* ScHfP2 (R-3m): GGA-PBEsol density of states within about 0.2 eV of the Fermi level 0.348 states/eV per atom, mean Fermi velocity 6.888 10⁵ m/s, shear modulus (Hill average) 80.21 GPa, Young's modulus (Hill average) 198.8 GPa, elastic constant C11 229.6 GPa, elastic constant C12 62.17 GPa
* PdSiTe (F-43m): GGA-PBEsol density of states within about 0.2 eV of the Fermi level 0.225 states/eV per atom, mean Fermi velocity 4.770 10⁵ m/s, shear modulus (Hill average) 14.85 GPa, Young's modulus (Hill average) 42.50 GPa, elastic constant C11 137.4 GPa, elastic constant C12 84.81 GPa
* BaCuAs2 (R-3m), on the lattice of BaRhAs2: GGA-PBEsol density of states within about 0.2 eV of the Fermi level 0.551 states/eV per atom, mean Fermi velocity 5.252 10⁵ m/s, Drude plasma energy (mean over directions) 4.917 eV, Drude plasma energy (in the basal plane) 5.524 eV, Drude plasma energy (along c) 3.393 eV, resistivity times mean free path, ρλ (mean over directions) 13.18 10⁻¹⁶ Ω m²
* Ni2Se (Cmcm, #63): r2SCAN+rVV10 density of states within about 0.2 eV of the Fermi level 1.044 states/eV per atom
* NiAu3 (P4/mmm, #123): GGA-PBEsol density of states within about 0.2 eV of the Fermi level 0.560 states/eV per atom, mean Fermi velocity 5.280 10⁵ m/s
* MnAl (P4/mmm, #123), at 10 GPa: PBEsol+SOC density of states within about 0.2 eV of the Fermi level 0.979 states/eV per atom, largest spin moment on one atom 1.755 μB, largest orbital moment on one atom, in size 0.032 μB; vs experiment: MnAl (τ, P4/mmm) at ambient pressure: ordered moment 1.94 μB (for Mn)
* ScCoNiB2 (I-4m2, #119): TM density of states within about 0.2 eV of the Fermi level 0.387 states/eV per atom
* MoAl2 (Cmcm): LDA (VWN) density of states within about 0.2 eV of the Fermi level 0.301 states/eV per atom
* MoVC (Cmmm, #65): GGA-PBEsol density of states within about 0.2 eV of the Fermi level 0.709 states/eV per atom, Drude plasma energy (mean over directions) 4.452 eV, resistivity times mean free path, ρλ (mean over directions) 9.319 10⁻¹⁶ Ω m²
* V2MoRu (P4/mmm, #123): MS-B86bl density of states within about 0.2 eV of the Fermi level 0.459 states/eV per atom, mean Fermi velocity 4.681 10⁵ m/s
* In2Se (P-3m1), -1% biaxial strain in the (11-20) plane: GGA-PBEsol density of states within about 0.2 eV of the Fermi level 0.312 states/eV per atom, mean Fermi velocity 9.127 10⁵ m/s, energy relative to the unstrained cell 1.306 meV/atom, mean in-plane stress, positive in tension -0.786 GPa
* DyY2Si6 (R-3m, #166): HSE density of states within about 0.2 eV of the Fermi level 0.520 states/eV per atom, spin polarisation near the Fermi level 0.71 %, largest spin moment on one atom 5.026 μB
* half-Heusler ErPtBi, +2% equibiaxial strain in (001): r²SCAN (remark: doubtful: the differences between the cells may be largely numerical noise or rounding) density of states within about 0.2 eV of the Fermi level 2.450 states/eV per atom, mean Fermi velocity 0.375 10⁵ m/s, spin polarisation near the Fermi level -96.27 %
* NiAs-type BeTe (P63/mmc): GGA-PBEsol density of states within about 0.2 eV of the Fermi level 0.161 states/eV per atom, mean Fermi velocity 5.864 10⁵ m/s, energy relative to the zinc blende structure 422.2 meV/atom
* Ti6BAs2 (P-62m, #189), in the Ti6BP2 lattice: GGA-PBEsol density of states within about 0.2 eV of the Fermi level 0.360 states/eV per atom
* SrZrPd2 (P4/mmm, #123), -1.5% equibiaxial strain in (001): rev-vdW-DF2 density of states within about 0.2 eV of the Fermi level 0.675 states/eV per atom, mean Fermi velocity 4.014 10⁵ m/s, energy relative to the unstrained cell 4.845 meV/atom, mean in-plane stress, positive in tension -2.292 GPa
* CoNiCu8 (P2/m, #10): PBEsol+SOC density of states within about 0.2 eV of the Fermi level 0.608 states/eV per atom, largest spin moment on one atom 1.526 μB, largest orbital moment on one atom, in size 0.106 μB
* SrCaBr2 (R-3m, #166), uniaxial [1-100] strain of +3%, laterally clamped: BLYP density of states within about 0.2 eV of the Fermi level 0.497 states/eV per atom, mean Fermi velocity 3.242 10⁵ m/s, energy relative to the unstrained cell 2.023 meV/atom, uniaxial stress, positive in tension 0.556 GPa
* Pt5InAl4 (P4/mmm, #123): HSE density of states within about 0.2 eV of the Fermi level 0.218 states/eV per atom
* Fe3Co4Ge (P4/mmm, #123), at 2 GPa: r2SCAN+rVV10 density of states within about 0.2 eV of the Fermi level 0.281 states/eV per atom, spin polarisation near the Fermi level 8.92 %, largest spin moment on one atom 3.144 μB
* 2H-NbS2 (P63/mmc), +3% uniaxial strain along [11-20], other dimensions held: HSE06+D3(BJ) density of states within about 0.2 eV of the Fermi level 0.731 states/eV per atom, energy relative to the unstrained cell 10.09 meV/atom, uniaxial stress, positive in tension 5.494 GPa
* Ba2CdCu (R3m, #160), in the Ba2AgCu lattice: HISS density of states within about 0.2 eV of the Fermi level 0.780 states/eV per atom, mean Fermi velocity 4.128 10⁵ m/s
* TaW5 (Cmmm, #65): DFT-LDA density of states within about 0.2 eV of the Fermi level 0.382 states/eV per atom
* Li4CuSi (P4/mmm, #123), in the Au4CuSi lattice: HISS density of states within about 0.2 eV of the Fermi level 0.314 states/eV per atom
* ReIr5 (Cmmm, #65): DFT-LDA density of states within about 0.2 eV of the Fermi level 0.782 states/eV per atom
* ZrW2Mo5 (I4/mmm, #139): mBEEF density of states within about 0.2 eV of the Fermi level 0.516 states/eV per atom
* Pt6InGe (P4/mmm, #123): HSE density of states within about 0.2 eV of the Fermi level 0.390 states/eV per atom
* AuCoSe2 (P63/mmc, #194), in the AuCoS2 lattice: r2SCAN+rVV10 density of states within about 0.2 eV of the Fermi level 0.183 states/eV per atom
* Zr3PdAl3Ge2 (P-62m, #189): HSE density of states within about 0.2 eV of the Fermi level 0.510 states/eV per atom
* Hf3Ag (P4/mmm, #123): GGA-PBEsol density of states within about 0.2 eV of the Fermi level 0.791 states/eV per atom, shear modulus (Hill average) 55.25 GPa, Young's modulus (Hill average) 143.7 GPa, elastic constant C11 202.4 GPa, elastic constant C12 57.67 GPa, elastic constant C13 99.99 GPa
* TaHfSi2P2 (P4mm): LDA (VWN) density of states within about 0.2 eV of the Fermi level 0.207 states/eV per atom
* La2Pt4ZnAg3 (C222, #21), -1% equibiaxial strain in (100): GGA-PBEsol density of states within about 0.2 eV of the Fermi level 0.390 states/eV per atom, energy relative to the unstrained cell 2.386 meV/atom, mean in-plane stress, positive in tension -1.932 GPa